Task: estimate the DFT (r2SCAN) result for ScGaP₂O₈ (space group P4̄, no. 81) ((001) biaxial strain, ε = -1%).
Answer: average volume per atom 16.8 A^3/atom